Computed values

Q: What does r2SCAN+rVV10 give for CH on N's site in free-standing monolayer h-BN (remark: not checked against measurements)?
A: The formation energy when neutral (from graphite, H2 gas and N2 gas) is 2.82 eV.

Task: estimate the HSE result for $\mathrm{V_{Zn}}$-$\mathrm{V_{O}}$ in wurtzite ZnO (charge +2, spin 1, about Cs symmetry, nucleus: O with 3 Zn at 1.90 to 1.91 Å, 3.38 Å from the atom with the most spin).
Answer: principal ¹⁷O hyperfine value (smallest in size) -0.89 MHz, principal ¹⁷O hyperfine value (middle in size) -2.73 MHz, principal ¹⁷O hyperfine value (largest in size) -16.8 MHz and core-polarization part of the isotropic ¹⁷O hyperfine coupling 5.02 MHz

Q: What does HSE give for a $\mathrm{Pd_{Ti}}$ center in rutile TiO$_2$ (remark: a charge may not be stable)?
A: The zero phonon line (hole capture at charge -1) is 1.91 eV, the relaxation energy (hole capture at charge -1) is 1.01 eV, the mean phonon energy (hole capture at charge -1) is 79 meV, the lower bound on the Huang Rhys factor (hole capture at charge -1) is 12.8, the classical barrier to nonradiative capture (hole capture at charge -1) is 0.20 eV and the emission peak if radiative (hole capture at charge -1) is 0.90 eV.

Q: What does rev-vdW-DF2 give for ZrF4 [P21/c] (remark: not checked against measurements)?
A: The harmonic free energy of formation at 200 °C (from solid Zr and F2 gas at 1 bar) is -3.494 eV/atom, the harmonic free energy of formation at 300 °C (from solid Zr and F2 gas at 1 bar) is -3.426 eV/atom and the harmonic free energy of formation at 400 °C (from solid Zr and F2 gas at 1 bar) is -3.360 eV/atom.

Task: estimate the ωB97M-V//r2SCAN+rVV10 result for the reaction O-H* + Ge2H6 → O-GeH3* + GeH4 on dehydrated a-SiO$_2$ (1.4 free OH nm⁻², strained and exposed Si) (1.45 nm² cell) (remark: not checked against measurements; one patch of a glass that a learned potential made; the slab has a lower form).
Answer: reaction energy (from the separated reactants to the adsorbed products) -0.43 eV, reaction energy (from the separated reactants to the separated products) -0.11 eV and desorption energy of the gaseous product 0.32 eV

Task: estimate the GGA-PBEsol result for polar orthorhombic (Pca21) ZrO2 ((111) film at +3% biaxial strain, uniform polarization reversal with oxygen crossing the cation planes, through Pbcm) (remark: the same calculation in r2SCAN+rVV10 missed its lab check; real films switch at far lower fields).
Answer: intrinsic coercive field from the path's steepest slope (forward) 15.3 MV/cm and intrinsic coercive field from the path's steepest slope (backward) 15.3 MV/cm

Task: estimate the HSE06 + transition-state theory with a kT/h prefactor result for missing O atom near the interface of amorphous SiO$_2$ with amorphous InGaZnO$_4$, atomistic model 2 (5.4 Å into the amorphous SiO2 from interface 1, total charge 0, reaction: Si-Si + HF → Si-F + H-Si) (remark: one path at one site in one model; not checked against measurements).
Answer: log10 of the zero-point-corrected forward rate per second (at 125 °C) -12.0, log10 of the zero-point-corrected forward rate per second (at 400 °C) -1.6, log10 of the zero-point-corrected reverse rate per second (at 125 °C) -21.4 and log10 of the zero-point-corrected reverse rate per second (at 400 °C) -7.1

Q: What does r²SCAN give for a free-standing (001) slab, 1.77 nm thick, of NbAs [#109] (12 atomic layers, unlike faces with the top one Nb-terminated, with 8.3 F atoms/nm² adsorbed in an ordered layer on the top face) (remark: this method missed its lab check on elements' work functions)?
A: The work function (mean of the top and bottom faces) is 5.52 eV.

Task: estimate the r2SCAN-D4//ωB97X-D3(BJ) result for the gas-phase dissociative ionization e⁻ + Rh(C5Me5)(cod) → Rh(cod) + C5Me5⁺ + 2 e⁻ (cod: 1,5-cyclooctadiene) (remark: not checked against measurements).
Answer: thermochemical threshold energy at 0 K 10.42 eV

Task: estimate the transition-state theory on r2SCAN+rVV10 result for (1-ethyl-1,4-cyclohexadiene)(ethylbenzene)ruthenium adsorbed on a full inhibitor layer of aniline (bound by aniline → C6H6N* + ½ H2; 4.5 per nm²), less one molecule per cell, on clean (100)-oriented TiN surface (1.78 nm² cell, gas at 10 Pa) (remark: not checked against measurements; its electronic state is in doubt; with estimated vibrations).
Answer: log10 of the equilibrium fractional coverage by the intact molecule, ignoring reactions (250 °C) -7.8

Q: What does r²SCAN give for the substitutional Ag-F pair (both on Cu sites) in Cu [#225] (108-site supercell)?
A: The Ag-F distance (in the most stable configuration found) is 2.82 Å.

Task: estimate the rev-vdW-DF2 on r2SCAN+rVV10 geometries result for the reaction Nb-O + H2O → Nb-OH + H-O of one molecule with one Nb-O bond in amorphous-phase Nb$_2$O$_5$ (at one 1.91 Å bond picked as typical, with the attacked Nb bonded to 5 O, and the leaving O to 2 Nb at an angle of 151° to the bond) (remark: barely checked against measurements; a learned potential made the glass; other bonds change too; probably about 0.2 eV too low, to judge by coupled cluster on molecules; the search is unsure in glasses with a metal; the attacked bond doesn't fully break).
Answer: transition-state energy (relative to the free gas and the empty glass) 0.50 eV

Task: estimate the r²SCAN result for the Σ3 (22-1)/(001)[1-10] asymmetric tilt grain boundary in fcc Al.
Answer: shortest Al-Al distance 2.71 Å

Q: What does GGA-PBEsol give for the hop of a host Al atom into an adjacent Al vacancy in AuAl [#11] (3.43 Å jump with fractional vector 0, -1, 0, from the 2e Al site whose nearest neighbor is Au at 2.61 Å to an equivalent one, cell with β = 92°) (remark: not checked against measurements; the jump passes through an intermediate minimum)?
A: The energy barrier is 0.55 eV.

Q: What does RPBE//rev-vdW-DF2 give for atomic H adsorbed on Si-terminated CoSi2(111) precovered with 2.0 Co(Cp) per nm² (1.49 nm² cell) (remark: the same calculation in rev-vdW-DF2 missed its lab check on clean surfaces; the clean surface's cell may differ in width)?
A: The change in adsorption energy from the clean surface (positive if weaker) is 0.14 eV.

Task: estimate the PBE0-D3(BJ)//ωB97X-D3(BJ) result for the gas-phase dissociative ionization e⁻ + ZrCl4(SMe2) → ZrCl4⁺ + Me2S + 2 e⁻ (remark: not checked against measurements).
Answer: thermochemical threshold energy at 0 K 11.91 eV

Q: What does HISS + transition-state theory with r2SCAN prefactors give for H at an interstitial site in amorphous In-Ga-Zn oxide (In:Ga:Zn = 10:1:1 at. ratio) (mean over samples) (remark: a learned potential made the glass; the activation energy is too high, to judge by measurements)?
A: The activation energy of the defect's diffusivity (charge +1, 100 to 400 °C) is 1.63 eV.

Task: estimate the ωB97M-V//ωB97X-D3(BJ) result for gaseous IrF2Cl (name: chlorodifluoroiridium) (remark: a ground state's spin is unsure).
Answer: Ir 5d share of the extra electron's orbital in the relaxed anion 74 %, F 2p share of the extra electron's orbital in the relaxed anion 15 %, Cl 3p share of the extra electron's orbital in the relaxed anion 10 % and root-mean-square radius of the extra electron's orbital in the relaxed anion 1.4 Å

Task: estimate the rev-vdW-DF2 result for the reaction (Cp)* → cyclo[CCHCHCHCH]* + H* on Al-terminated γ-TiAl(110).
Answer: C-H distance in the transition state (breaking bond) 1.56 Å, magnitude of the transition state's imaginary frequency (rigid slab) 811 cm-1, net Bader charge on the adsorbate in the transition state -1.90 e and zero-point correction to the forward barrier -0.21 eV

Task: estimate the r2SCAN+rVV10//rev-vdW-DF2 result for the reaction Ru(CH2CHCH2)2(cod)* + O* → Ru(cyclo[CCH2CH2CHCHCH2CH2CH])(CH2CHCH2)2* + OH* on Ru(0001) (cod: 1,5-cyclooctadiene) (remark: this method puts whole depositions too far uphill).
Answer: reaction energy (each species adsorbed separately) -1.95 eV

Task: estimate the HISS result for $\mathrm{H_{i}}$-$\mathrm{Ge_{Ga}}$ in wurtzite GaN (net spin 1 μB at charge +1 and 0 μB at charge 0, in a metastable form at charge +1) (remark: one charge is never the lowest (negative U); the pair isn't bound at some charges; such values missed their lab check).
Answer: vertical emission energy if radiative (electron capture at charge +1) 0.97 eV, vertical photoionization energy (electron release from charge 0) 3.56 eV, vertical emission energy if radiative (hole capture at charge 0) 0.50 eV and vertical photoionization energy (hole release from charge +1) 3.09 eV

Q: What does rev-vdW-DF2 give for Al(CH$_3$)$_3$Cl adsorbed on the Co(0001) surface (remark: this method missed its lab check; a bond is so stretched that an adsorbate may be little more than its pieces; some starts fell apart, so it may be short-lived)?
A: The formation energy (against Al(s), CH4(g), HCl(g) and H2(g)) is -0.82 eV.

Q: What does DD-PBE0 on r2SCAN geometries give for an additional potassium atom in the amorphous Y$_2$O$_3$ matrix (Fermi level at mid-gap) (remark: not checked against measurements; a learned potential made the glass)?
A: The most stable charge state is 1 e.

Q: What does r2SCAN + Landauer transport give for the Σ67 (337)[1-10] symmetric tilt grain boundary in fcc Rh (remark: this method missed its lab check; a lower structure may exist)?
A: The specific resistance is 0.303 fΩ m², the mean electron reflection probability is 41.5 % and the Landauer conductance per area is 1.371 ×10¹⁵ S/m².

Q: What does transition-state theory with Eckart tunneling on ωB97M-V//ωB97X-D3(BJ) give for the gas-phase silylation reaction BCl$_3$ + SiH$_2$Cl$_2$ → BCl$_2$SiHCl$_2$ + HCl (remark: not checked against measurements)?
A: The log10 of the reaction probability per collision (100 °C, high-pressure limit) is -31.2, the log10 of the reaction probability per collision (200 °C, high-pressure limit) is -25.7, the log10 of the reaction probability per collision (300 °C, high-pressure limit) is -22.0 and the log10 of the reaction probability per collision (400 °C, high-pressure limit) is -19.4.

Q: What does ωB97M-V//ωB97X-D3(BJ) give for the gas-phase ion-pair formation e⁻ + Ru(allyl)2(CO) → Ru(allyl)2⁻ + CO⁺ + e⁻ (remark: not checked against measurements)?
A: The thermochemical threshold energy at 0 K is 14.79 eV.

Q: What does ωB97M-V/SMD//B3LYP-D4 give for the aqueous cleavage of the Si-O bond of Si(OH)3-OSi(OSiH3)3 (a cluster model of SiO2) by HF (3 further explicit waters, etchant at 1 mol/L, associative path) (remark: this method missed its lab check)?
A: The electronic energy of the product complex relative to the separated reactants is -49.6 kJ/mol.

Q: What does RPBE//r2SCAN+rVV10 give for the reaction Mg(acac)2* → Mg vacancy + Mg(acac)2(g) at a top Mg atom (originally bonded to 5 Cl) on MgCl$_2$(10-14) surface (1.56 nm² cell) (remark: not checked against measurements)?
A: The desorption energy of the etch product is 0.13 eV.

Task: estimate the LAK on r2SCAN geometries result for a Ga atom (bonded to 4 O at 1.83 to 1.87 Å) in amorphous InGaZnO4 of low density (5.53 g/cm³) (defect-free, quenched sample 1) (remark: such values missed their lab check; a learned potential made the glass).
Answer: quadrupole coupling C_Q of ⁷¹Ga -12.5 MHz

Q: What does LC-ωPBE-D3(BJ)/SMD//B3LYP-D4 give for Si–Si bond cleavage in the SiGe cluster model SiH(GeH$_3$)(SiH$_3$)-SiH$_3$ by F⁻ in aqueous solution (3 further explicit waters, etchant at 1 mol/L, associative path) (remark: this method missed its lab check)?
A: The Gibbs energy barrier at 25 °C (largest rise from the reactants or any minimum reached first) is 131.9 kJ/mol and the log10 of the Eyring rate per bond in s⁻¹ (25 °C, 1 mol/L of etchant) is -10.3.

Task: estimate the rev-vdW-DF2 result for the band of the N-H stretch of hydrogen-bonded NH2 bonded to Mo and Si (one mode per cell) at the reacting site after the step Mo(CO)6 → Mo(CO)5* + CO on β-Si3N4(0001) with 6.0 NH2 and 6.0 NH per nm² (1.5 nm² cell) (remark: not checked against measurements; the product may have lower forms).
Answer: infrared intensity (per cell, field normal to the surface) 44 km/mol

Task: estimate the HSE06-D3(BJ)//r2SCAN+rVV10 result for the etch step (*Si)2(*SiH)SnH + HCl(g) → (*Si)2SnHCl + *SiH2 (HCl breaking the Sn-Si dimer bond; Sn in place of the reacting Si atom) on Si(100)-(2×1):H with one H per dimer atom (1.18 nm² cell) (remark: its k-points omit Γ, so the gap may be too wide).
Answer: theoretical gap of the thin slab with its surface states (before the step) 2.08 eV, highest occupied level of the slab (before the step, relative to vacuum) -5.39 eV, lowest unoccupied level of the slab (before the step, relative to vacuum) -3.31 eV, theoretical gap of the thin slab with its surface states (at the transition state) 2.08 eV and theoretical gap of the thin slab with its surface states (with the products adsorbed) 2.12 eV